tetragonal Cs<sub>2</sub>PtXe<sub>2</sub> (space group I-42d) | DFT-HSE06 | calculated energy gap 1.68 eV
rhombohedral Al<sub>3</sub>CrO<sub>6</sub> (space group R-3c) | r²SCAN+U | calculated energy gap 3.99 eV